DFT results

At the rev-vdW-DF2 level, Ru(acac)2(CO)2 adsorbed on Ru(0001) precovered with 4.4 C2H5 per nm² (1.59 nm² cell, acac: acetylacetonate) (remark: the layer rearranges into a higher form than its reference, and a lower one may exist; the search may have missed a lower arrangement of the layer) shows a max. Ru-C bond length (adsorbate) of 2.10 Å.